1. reaction MoF6(g) + 2 (CH3)3CNH2(g) → Mo(s) + 2 CH3C(CH2)CH3(g) + N2(g) + 6 HF(g): r²SCAN+rVV10//rev-vdW-DF2 (remark: this method missed its lab check, putting depositions too far uphill) electronic energy change of the reaction, ΔE 5.07 eV, free energy of reaction, ΔG_r, at 200 °C and a partial pressure of 1 bar for each gas 0.41 eV, free energy of reaction, ΔG_r, at 300 °C and a partial pressure of 1 bar for each gas -0.47 eV, free energy of reaction, ΔG_r, at 400 °C and a partial pressure of 1 bar for each gas -1.35 eV
2. reaction Ru(acac)2(CO)2(g) + 19/3 O3(g) → Ru(s) + 6 CO2(g) + 6 CO(g) + 7 H2O(g), acac: acetylacetonate: RPBE//rev-vdW-DF2 (remark: this method missed its lab check, putting depositions too far uphill) electronic energy change of the reaction, ΔE -42.27 eV, free energy of reaction, ΔG_r, at 200 °C and a partial pressure of 1 bar for each gas -50.74 eV, free energy of reaction, ΔG_r, at 300 °C and a partial pressure of 1 bar for each gas -52.46 eV, free energy of reaction, ΔG_r, at 400 °C and a partial pressure of 1 bar for each gas -54.14 eV